DFT results

crystal  symmetry  functional  result
LaLi2O7Ta2  I4/mmm  r2SCAN  reflection dip wavelength λ_dip 480 nm; reflectivity at the dip 5 %
AsO6Pd2  P42/mnm  r2SCAN  total magnetic moment per atom 0.00 μB/atom